Calculated properties

[ωB97X-D3(BJ)] gaseous NI3⁻, doublet, anion of: nitrogen triiodide: center-to-ligand d_min(N–I) = 2.167 Å, longest N(center)–I(ligand) distance = 2.194 Å, smallest I–N–I bond angle = 111 degrees, largest I–N–I bond angle = 112 degrees